Mg4Ru2CuAg (P4/mmm), 1 + 1 superlattice; rev-vdW-DF2 (remark: doubtful: it includes the strain energy of another functional's geometry); heat of formation -0.03 eV/atom
PbSnTi6 (#147), 3 + 3 superlattice; MACE-MPA-0 (machine-learned potential); average volume per atom 18.2 Å3/atom
CaBrCl (#65), 1 + 1 superlattice; HSE06@PBE; calculated electronic band gap 6.39 eV
Au5Ti (#65); PBEsol; average DOS within approximately ±0.4 eV of the Fermi level 0.756 states/eV per atom; degree of spin polarisation around E_F 17.64 %; maximum local spin moment 0.419 μB
GaCoRhMn (#216); LDA; average volume per atom 12.0 Å3/atom
SnZrS2Te2 (#9); SevenNet-l3i5 (machine-learned potential) (remark: doubtful: it relaxed to a cell whose proportions differ from the given one's by over 8%); elastic Debye temperature θ_D 118.8 K
NbSeS (#160), 2 + 2 superlattice; r²SCAN+D3(BJ); bulk modulus B 50 GPa
VTi4 (#87); r2SCAN; calculated electronic band gap 0.00 eV
ordered CuAl0.5Ga0.5O2 (#187), 2 + 2 superlattice; HSE06; conduction-band effective mass 0.66 m₀
AuNi4Sc (#216); PBEsol+DMFT; largest long-lived d-shell local moment in the paramagnetic state 0.177 μB; max. instantaneous d moment 1.011 μB; mass enhancement factor 1.702
ZrCo2Ge2 (#139); PBEsol; average volume per atom 14.2 Å3/atom
TiY3O (#221); MACE-MPA-0 (machine-learned potential); average volume per atom 22.2 Å3/atom